Ag3AlGaPt [Pm] by MS-B86bl (remark: doubtful: it includes the strain energy of another functional's geometry) => energy of mixing from Ag4AlGa and Pt4AlGa in the Pmc21 structure -45.74 meV/atom